Simulation summary

Calculations on a copper dopant on a gallium site in gallium arsenide (net spin 1 μB at charge -1 and 0 μB at charge -2) with HISS (remark: this method missed its lab check) yield an E(−/2−) - E_VBM of 0.59 eV and an E_CBM - E(−/2−) of 1.12 eV. In experiments on GaAs (F-43m), the defect level above the valence band is 0.44 eV (for Cu, second acceptor level, Cu2-, substitutional) and the defect level above the valence band is 0.14 eV (for Cu, acceptor, second of five levels).
Calculations on an O atom (bonded to 3 In and 1 Zn; 3.90 Å from the defect) at an O vacancy (charge 0; the missing O was bonded to 2 In, 1 Ga and 1 Zn; nearest metals Ga at 2.2 Å, Zn at 2.2 Å, In at 2.3 Å, In at 2.6 Å and In at 3.0 Å) in amorphous In-Ga-Zn oxide (In:Ga:Zn = 2:1:1) with LAK on r2SCAN geometries (remark: such values missed their lab check; a learned potential made the glass; includes a lasting rearrangement of the glass) yield an electric quadrupole coupling constant C_Q of the O-17 nucleus of 1.91 MHz.